cubic Y₂O₃, Co substitutional on Y, charge -2, spin 1, on the Y site with 6 O at a mean 2.28 Å, about C1 symmetry, nucleus: O with 4 Y at 2.24 to 2.30 Å, 3.74 Å from the atom with the most spin
functional: r²SCAN on HSE06 geometries
remark: in a test radical the isotropic part was over 25% off the all-electron value
isotropic ¹⁷O hyperfine constant A_iso: 2.77 MHz
¹⁷O dipolar hyperfine coupling T (A∥ = a_iso + 2T): 0.42 MHz

HfO₂(-111) (monoclinic, hydroxylated, terminal OH 2.3/nm², bridging OH 2.3/nm²), band of the antisymmetric deformation of CH3 bonded to C (4 modes per cell) at the reacting site after the step O-H* + GaEt3 → O-GaEt2* + C2H6, in-plane cell area of 1.3 nm²
functional: GGA-PBEsol
remark: not checked against measurements; the product may have lower forms
absolute IR intensity A per cell (E-field perpendicular to the surface): 9.8 km/mol

diamond cubic Si, Au–C complex (Au_Si–C_Si), most stable configuration of each charge state
functional: r2SCAN meta-GGA
remark: the spin is unsure
relaxation volume (charge state -1, electron reservoir at the VBM): -21.6 Å^3
relaxation volume for q = -1, EF at the CBM: -18.7 Å^3
biaxial strain coefficient of the formation energy ((001) plane, tensile strain positive) in charge state -1, Fermi energy at the valence-band maximum: 165 meV/%
strain sensitivity of the defect formation energy under [110] uniaxial tensile stress, signed minimum over orientations (q = -1, Fermi level at VBM): 37 meV/%
maximum strain derivative of the defect formation energy over orientations, uniaxial tension along [110], charge state -1, Fermi level at the VBM: 118 meV/%

Si₃Ge (space group P-4m2) in which Bi replaces 0.521% of the Si atoms (1.9×10²⁰ cm⁻³), ordered-alloy crystal, periodically repeated neutral dopant, C2v site next to 2 Si and 2 Ge, fixed undoped r2SCAN cell, no spin–orbit coupling
functional: TASK on r²SCAN geometries
remark: not checked against measurements; another form is close in energy, and other methods may prefer it; the sampled k-points may miss some valleys
height of the Fermi level above the conduction band bottom: 0.251 eV

amorphous In-Ga-Zn oxide (In:Ga:Zn = 2:1:2), O atom (bonded to 2 In and 1 Ga; 3.25 Å from the defect) at an O vacancy with one H 3.5 Å away (charge -1; as H on metal; the missing O was bonded to 1 In, 1 Ga and 1 Zn; the metals nearest to the vacant site are Zn at 1.7 Å, In at 1.9 Å, In at 2.4 Å, Zn at 3.3 Å and In at 3.4 Å)
functional: r2SCAN meta-GGA
remark: not checked against measurements; a learned potential made the glass; it may ionize in a larger cell; metals trap two of the electrons, and in HSE06 such forms are almost never as stable as charge +1; without the cell's charged background, about 0.2 eV higher per unit of positive charge; with the core hole its sign may differ
initial-state ΔBE(O 1s) vs. the O mean in the defect-free film: -0.42 eV
change in the atom's initial-state O 1s binding energy on introducing the defect: -0.02 eV

amorphous InGaZnO₄ with 6.9 OH groups/nm², surface O atom (bonded to 2 Ga, and to Hf of the adsorbate; 1.4 Å below the adsorbate-free surface's top heavy atom) beside the adsorbed product of the step O-Hf(NEtMe)3* + H2O → O-Hf(NEtMe)2(OH)* + HNEtMe (earlier: Hf(NEtMe)4 binds at O-H and loses NEtMe as HNEtMe), adsorption density 0.86 nm⁻²
functional: HSE06 ΔSCF on r²SCAN+rVV10 geometries
remark: its lab check passed, but had no case like this; one small patch, and a learned potential made the glass; the surface is metastable, as it has a lower form; the product may have lower forms
BE(O 1s) relative to E_vac of the surface prior to adsorption (single-line experimental calibration): 535.04 eV
ΔEB(O 1s) relative to the substrate line: 0.50 eV

4H-SiC [P63mc], B on Si's site next to interstitial F, 4H polytype, charge -1, spin 1/2, on the quasi-cubic site of Si, about C1 symmetry, nucleus: Si with 4 C at 1.83 to 1.89 Å, 4.29 Å from the atom with the most spin
functional: HSE06 hybrid DFT
remark: this charge is never the stable one; the isotropic part lacks core polarization
isotropic part of the ²⁹Si hyperfine tensor: -28.7 MHz
axial spin-dipolar term b of the ²⁹Si A-tensor (A∥ = a_iso + 2b): -3.10 MHz

O vacancy near the interface of ZrO₂ on SiO₂ on Si(001), 2.3 Å deep in a-SiO₂ beyond interface no. 3 (second interface of SiO₂ with ZrO₂), site bound to 2 Si
functional: HSE06 hybrid DFT
remark: one site in one model; includes a wider rearrangement of the stack; not converged with the cell's size; this method missed its lab check
spacing of the (q/q−1) and (q+1/q) charge transition levels, U_eff = ε(q/q−1) − ε(q+1/q), at q = +1: -1.95 eV

the gas-phase dissociative ionization e⁻ + Mn(NH2)(CO)3 → Mn(NH2)(CO)2 + CO⁺ + 2 e⁻
functional: PBE0-D3(BJ)//ωB97X-D3(BJ)
remark: not checked against measurements; a ground state's spin is unsure
thermochemical onset at 0 K: 15.00 eV

wurtzite AlN [P63mc], Si on Al's site next to a vacancy of Al, charge 0, spin 1, about C1 symmetry, nucleus: Al with 4 N at 1.87 to 1.89 Å, 1.89 Å from the atom with the most spin
functional: HSE06 hybrid DFT
²⁷Al CQ: 3.80 MHz
EFG asymmetry parameter η: 0.71
N↑ − N↓ in the atom's Voronoi cell: 0.004 electrons
atomic s spin population ρs (PAW sphere): -0.003 electrons
atomic p spin population ρp (PAW sphere): -0.004 electrons
d contribution to the site's PAW-sphere spin magnetisation: 0.005 electrons

amorphous Ga-Zn oxide (Ga:Zn = 5:1), O atom (bonded to 2 Ga and 1 Zn; 2.65 Å from the defect) at an O vacancy holding two H (charge +2; as one H on metal and a hydroxyl; the missing O was bonded to 2 Ga and 1 Zn; nearest metals Ga at 1.8 Å, Ga at 2.1 Å, Zn at 2.5 Å, Ga at 2.9 Å and Ga at 3.1 Å)
functional: HSE06 on r²SCAN geometries
remark: such values missed their lab check; a learned potential made the glass
NQCC C_Q for ¹⁷O: 5.11 MHz

otherwise clean GaN(10-10) surface, reaction H2O(g) + CH3* → OH* + CH4(g) (exchange with a surface group; the molecule's H atom bonds to the surface group's C atom, and the rest of the molecule stays on the surface) at a surface Ga atom, next to an H-covered N atom, in-plane cell area 1.32 nm²
functional: ωB97M-V//r²SCAN+rVV10
remark: not checked against measurements
reaction energy ΔE, separated reactants → separated products: -0.78 eV